Calculated properties

crystal & space group & case & functional & remark & result \\
\hline
Ru3Ir & Imm2 & +0.8% biaxial strain in the (100) plane & DFT (LDA) & - & DOS near E$_{F}$ (about ±0.2 eV) 0.803 states/eV per atom; mean Fermi velocity ⟨v$_{F}$⟩ 5.987 10⁵ m/s \\
VFe2Al & Fm-3m & -4.5% uniaxial strain along [001] & DFT-PBEsol & doubtful & DOS near E$_{F}$ (about ±0.2 eV) 0.123 states/eV per atom \\
PbPd$_{2}$ZrCa & Cmmm & under an applied pressure of 2 GPa & r2SCAN+rVV10 & doubtful: the k-mesh, or the interpolation on it, may be too coarse & DOS near E$_{F}$ (about ±0.2 eV) 0.469 states/eV per atom \\
Hf$_{2}$P$_{3}$I$_{3}$ & Pm & - & PBE+D3(BJ) & - & DOS near E$_{F}$ (about ±0.2 eV) 0.181 states/eV per atom \\
Mo$_{2}$CrTaN$_{4}$ & P$\bar{6}$m2 & -2.25% strain along the [11$\bar{2}$0] axis, no transverse cell relaxation & DFT-r2SCAN & - & DOS near E$_{F}$ (about ±0.2 eV) 0.455 states/eV per atom; total energy per atom referenced to zero strain 9.949 meV/atom; uniaxial stress (tension positive) -14.81 GPa \\
MoRuSi & F-43m & - & DFT-PBEsol & doubtful & DOS near E$_{F}$ (about ±0.2 eV) 0.130 states/eV per atom \\
MoW$_{2}$Ta & Pmmm & - & DFT-PBE & - & DOS near E$_{F}$ (about ±0.2 eV) 0.407 states/eV per atom; mean Fermi velocity ⟨v$_{F}$⟩ 7.624 10⁵ m/s \\
PtRu & P4/mmm & ε$_{biax}$ = -0.8% in the (001) plane & DFT-PBEsol & - & DOS near E$_{F}$ (about ±0.2 eV) 1.321 states/eV per atom; mean Fermi velocity ⟨v$_{F}$⟩ 4.905 10⁵ m/s; total energy per atom referenced to zero strain 2.763 meV/atom; mean in-plane stress (negative in compression) -3.892 GPa \\
Al$_{4}$CoRhMo$_{2}$ & R$\bar{3}$m & under an applied pressure of 12 GPa & LAK & - & DOS near E$_{F}$ (about ±0.2 eV) 0.703 states/eV per atom; spin polarisation near the Fermi level -74.48 %; largest on-site spin moment 1.682 μB \\
Pt2ZnAg & P4/mmm & - & DFT-PBEsol & - & DOS near E$_{F}$ (about ±0.2 eV) 0.506 states/eV per atom; Voigt–Reuss–Hill shear modulus 61.62 GPa; E$_{VRH}$ 167.4 GPa; elastic stiffness constant C$_{11}$ 251.4 GPa; elastic stiffness constant C$_{12}$ 172.6 GPa; elastic stiffness constant C$_{13}$ 172.2 GPa \\
CoFeB$_{2}$ & Pmc2$_{1}$ & ε$_{biax}$ = -1.2% in the (001) plane & vdW-DF-C09 & - & DOS near E$_{F}$ (about ±0.2 eV) 0.569 states/eV per atom; spin polarisation near the Fermi level -59.63 %; largest on-site spin moment 1.000 μB \\
NbTaO$_{4}$ & Cmmm & under an applied pressure of 12 GPa & AM05 & - & DOS near E$_{F}$ (about ±0.2 eV) 0.433 states/eV per atom \\
CuRuRhNi & F-43m & on the lattice of CuRuCoNi & DFT-PBEsol & doubtful & DOS near E$_{F}$ (about ±0.2 eV) 0.965 states/eV per atom \\
Eu3PBi & P-6m2 & - & DFT-PBE & - & DOS near E$_{F}$ (about ±0.2 eV) 1.220 states/eV per atom; spin polarisation near the Fermi level 97.56 %; largest on-site spin moment 6.758 μB \\
MoTaSTe$_{3}$ & P3m1 & - & PW91 & - & DOS near E$_{F}$ (about ±0.2 eV) 0.557 states/eV per atom \\
BiVAs2Cl2 & P-6m2 & - & r2SCAN+rVV10 & - & DOS near E$_{F}$ (about ±0.2 eV) 0.673 states/eV per atom; spin polarisation near the Fermi level 52.73 %; largest on-site spin moment 0.902 μB \\
MnFePBr & - & sheet & DFT (LDA) & - & DOS near E$_{F}$ (about ±0.2 eV) 0.656 states/eV per atom; spin polarisation near the Fermi level 56.44 %; largest on-site spin moment 2.652 μB \\
CoFeB & Ima2 & ε$_{biax}$ = +1.5% in the (001) plane & DFT-PBEsol & - & DOS near E$_{F}$ (about ±0.2 eV) 0.734 states/eV per atom; spin polarisation near the Fermi level -25.69 %; largest on-site spin moment 1.985 μB; total energy per atom referenced to zero strain 5.357 meV/atom; mean in-plane stress (negative in compression) 6.720 GPa \\
NiAs-type MoN & P6$_{3}$/mmc & uniaxially strained by +2% along [1$\bar{1}$00] & DFT-PBE & - & DOS near E$_{F}$ (about ±0.2 eV) 0.467 states/eV per atom; mean Fermi velocity ⟨v$_{F}$⟩ 6.847 10⁵ m/s \\
tetragonal MoSi$_{2}$ & - & uniaxially strained by -2.4% along [001] & DFT-PBEsol & - & DOS near E$_{F}$ (about ±0.2 eV) 0.080 states/eV per atom \\
Nb$_{3}$Mo$_{2}$C$_{2}$N$_{3}$ & Amm2 & - & DFT-PBE & - & DOS near E$_{F}$ (about ±0.2 eV) 0.169 states/eV per atom \\
Ru$_{6}$MoW & P$\bar{6}$m2 & - & DFT-PBE & - & DOS near E$_{F}$ (about ±0.2 eV) 0.991 states/eV per atom \\
Sn$_{2}$Fe$_{3}$Mn$_{3}$ & P4mm & - & DFT-PBE & - & DOS near E$_{F}$ (about ±0.2 eV) 0.691 states/eV per atom; spin polarisation near the Fermi level -5.50 %; largest on-site spin moment 2.443 μB \\
GaSb & P4/mmm & under an applied pressure of 6 GPa & DFT-PBE & - & DOS near E$_{F}$ (about ±0.2 eV) 0.454 states/eV per atom \\
GeBi$_{2}$S$_{4}$ & R$\bar{3}$m & - & DFT (LDA) & - & DOS near E$_{F}$ (about ±0.2 eV) 0.455 states/eV per atom \\
CrHfN$_{2}$ & P$\bar{3}$m1 & - & SCAN & - & DOS near E$_{F}$ (about ±0.2 eV) 0.225 states/eV per atom; mean Fermi velocity ⟨v$_{F}$⟩ 5.209 10⁵ m/s; spin polarisation near the Fermi level 21.74 %; largest on-site spin moment 2.443 μB \\
delta-WN & P-6m2 & +1% biaxial strain in the (0001) plane & DFT-PBE & - & DOS near E$_{F}$ (about ±0.2 eV) 0.530 states/eV per atom; mean Fermi velocity ⟨v$_{F}$⟩ 6.843 10⁵ m/s; mean in-plane stress (negative in compression) 5.875 GPa \\
D022 Al$_{3}$Ta & - & - & DFT (LDA) & - & DOS near E$_{F}$ (about ±0.2 eV) 0.145 states/eV per atom \\
CuMn$_{3}$As$_{2}$ & P4mm & uniaxially strained by +1.2% along [110] & DFT-PBEsol & - & DOS near E$_{F}$ (about ±0.2 eV) 0.633 states/eV per atom; spin polarisation near the Fermi level -51.32 %; largest on-site spin moment 3.091 μB; total energy per atom referenced to zero strain 0.962 meV/atom; uniaxial stress (tension positive) 2.083 GPa \\
V$_{2}$O$_{3}$ & R$\bar{3}$m & under an applied pressure of 2 GPa & DFT-PBEsol & - & DOS near E$_{F}$ (about ±0.2 eV) 0.383 states/eV per atom \\
β-V$_{2}$N & P$\bar{3}$1m & - & vdW-DF-C09 & - & DOS near E$_{F}$ (about ±0.2 eV) 0.526 states/eV per atom \\
CdPb$_{2}$SeTe$_{2}$ & I4mm & (001) in-plane biaxial strain of +3%, no out-of-plane cell relaxation & DFT-r2SCAN & doubtful & DOS near E$_{F}$ (about ±0.2 eV) 0.028 states/eV per atom \\